Relaxed structures from a DFT study of Ti on Si's site next to a vacancy of N in Si3N4 (P63/m); on the N site with 3 Si at 1.73 Å

They can include metastable forms, forms that only their symmetry keeps from distorting, and reference structures, such as a clean host or a free molecule. Many lattices were held, and may come from another functional. Learned potentials proposed many of the starting structures, and made any amorphous part.

A supercell with the defect (95 N, 71 Si and 1 Ti atoms, charge +3), relaxed in r2SCAN:
167
Lattice="0 -13.173 0 11.4082 -6.5865 0 -3.8027 6.5865 11.6245" pbc="T T T"
N 8.616 -15.321 0.729
Si 5.984 -14.414 0.728
Si 10.037 -14.315 0.729
Si 1.88 -13.971 0.725
N 5.236 -12.935 0.727
N 1.374 -11.209 0.725
N 8.934 -11.232 0.728
Si -0.215 -10.487 0.725
Si 7.377 -10.485 0.727
N 0.007 -8.768 0.727
N 7.603 -8.78 0.721
N 4.806 -8.707 0.726
Si 1.601 -8.129 0.727
Si 9.19 -8.113 0.723
Si 6.244 -7.731 0.724
N 1.528 -6.351 0.727
N 9.038 -6.39 0.725
Ti 3.49 -5.211 0.726
N 5.265 -4.679 0.725
N 0.964 -2.175 0.725
N 10.403 -17.578 2.175
Si 7.898 -15.886 2.213
N 6.309 -15.115 2.198
N 10.021 -13.379 2.183
N 2.332 -13.332 2.19
Si 5.18 -11.973 2.215
Si 9.759 -11.667 2.185
Si 2.216 -11.57 2.205
N 6.578 -10.98 2.185
N 3.808 -10.95 2.166
Si 4.025 -9.229 2.188
N 10.019 -8.558 2.18
N 2.431 -8.543 2.186
N 6.195 -6.794 2.188
Si 9.026 -5.453 2.181
Si 6.083 -5.071 2.209
N -0.058 -4.396 2.164
N 7.655 -4.399 2.186
Si 0.163 -2.697 2.211
Si 1.267 -5.45 2.257
N 2.724 -4.51 2.264
N 3.799 -2.197 3.488
N 8.653 -15.349 3.65
Si 5.385 -14.678 3.628
N 5.19 -12.961 3.624
N 1.379 -11.174 3.643
N 8.962 -11.217 3.641
Si -0.217 -10.496 3.644
Si 7.39 -10.491 3.648
N 0.001 -8.79 3.634
N 4.819 -8.752 3.639
N 7.604 -8.78 3.634
Si 9.191 -8.106 3.643
Si 6.227 -7.743 3.649
N 9.028 -6.383 3.632
N 5.204 -4.596 3.623
Si 3.607 -3.921 3.625
N 1.014 -2.194 3.622
Si 2.406 -1.173 3.625
Si 10.049 -14.321 3.653
Si 1.585 -8.125 3.657
N 1.347 -6.411 3.668
Si 5.183 -12.014 5.096
Si 2.215 -11.656 5.089
N 3.803 -10.979 5.078
N 6.581 -10.997 5.089
Si 4.013 -9.261 5.094
N 2.428 -8.56 5.098
N -1.402 -6.792 5.099
N 6.198 -6.786 5.088
Si 1.385 -5.43 5.105
Si 8.99 -5.429 5.084
Si -1.592 -5.07 5.092
Si 6.02 -5.064 5.095
N 0.002 -4.392 5.081
N 2.797 -4.414 5.079
N 7.609 -4.386 5.084
Si 0.205 -2.677 5.094
Si 7.816 -2.671 5.092
N -1.376 -1.975 5.083
N 6.223 -1.966 5.065
N 2.395 -0.215 5.062
N -1.017 2.176 5.088
N 8.62 -15.341 6.541
N 5.208 -12.971 6.536
N 1.379 -11.207 6.535
N 8.979 -11.209 6.54
Si -0.205 -10.503 6.54
Si 7.395 -10.499 6.54
N 4.818 -8.756 6.541
N 7.604 -8.782 6.538
Si 9.195 -8.105 6.534
Si -1.381 -7.743 6.549
Si 6.224 -7.74 6.539
N 1.413 -6.382 6.549
N 9.018 -6.38 6.529
N 5.182 -4.61 6.54
Si 3.596 -3.915 6.535
N 1.021 -2.176 6.534
N 3.802 -2.197 6.502
Si 5.393 -1.519 6.529
Si 2.421 -1.157 6.527
N 0.001 -8.784 6.571
Si 1.592 -8.106 6.551
Si 5.186 -12.019 7.987
N 3.806 -10.975 7.995
N 6.587 -11.003 7.989
Si 4.015 -9.26 7.987
N 2.42 -8.556 8.014
N -1.405 -6.801 8.014
N 6.197 -6.787 7.988
Si 1.381 -5.426 7.987
Si -1.59 -5.07 7.984
Si 6.014 -5.067 7.989
N 0 -4.392 7.999
N 2.78 -4.408 7.987
N 7.608 -4.389 8.001
Si 0.21 -2.674 7.983
Si 7.809 -2.675 7.981
N -1.372 -1.97 7.984
N 6.227 -1.974 7.982
N 2.398 -0.204 7.978
Si -2.419 1.158 7.971
Si 2.218 1.519 7.981
N -1.005 2.176 7.995
Si 7.387 -10.495 9.431
N 4.85 -8.764 9.431
N 7.605 -8.789 9.449
Si -1.396 -7.76 9.45
Si 6.244 -7.734 9.43
N -2.425 -4.588 9.432
N 5.16 -4.626 9.44
Si 3.588 -3.905 9.429
N 1.018 -2.167 9.437
N 3.801 -2.194 9.429
Si -2.219 -1.537 9.422
Si 5.388 -1.52 9.426
Si 2.424 -1.158 9.421
N -2.457 0.177 9.41
N 5.223 0.202 9.44
Si 1.584 -8.093 9.452
N 1.389 -6.375 9.456
N 1.401 1.987 9.452
Si -0.195 2.664 9.45
N -2.79 4.395 9.453
N -0.003 -8.784 9.588
Si -2.535 1.138 10.821
N -1.077 2.076 10.812
Si 5.223 -12.04 10.892
N 3.852 -10.986 10.893
N 6.6 -10.993 10.899
Si 4.095 -9.3 10.869
N 2.505 -8.53 10.883
N 6.217 -6.792 10.901
N -1.471 -6.745 10.885
Si 1.378 -5.387 10.865
Si 5.957 -5.079 10.896
Si -1.587 -4.983 10.869
N 0.005 -4.364 10.912
N 2.776 -4.394 10.892
N 7.548 -4.395 10.918
Si 7.769 -2.697 10.864
Si 0.223 -2.642 10.888
N -1.371 -1.956 10.893
N 6.215 -1.971 10.89
N 2.393 -0.208 10.883
Si 2.281 1.515 10.867
